According to HSE06, Ti₂BiAs (R3̄m, no. 166) has a density of states within about 0.2 eV of the Fermi level of 0.456 states/eV per atom, a mean Fermi velocity of 3.690 10⁵ m/s, a shear modulus (Hill average) of 53.71 GPa, a Young's modulus (Hill average) of 137.6 GPa, an elastic constant C11 of 164.6 GPa and an elastic constant C12 of 69.83 GPa.

At the r2SCAN level, SrCuMnGe₂ (I4̄m2, no. 119) shows a density of states within about 0.2 eV of the Fermi level of 0.237 states/eV per atom, a spin polarisation near the Fermi level of 37.19 %, a shear modulus (Hill average) of 49.44 GPa, a Young's modulus (Hill average) of 120.8 GPa, an elastic constant C11 of 149.2 GPa and an elastic constant C12 of 22.42 GPa.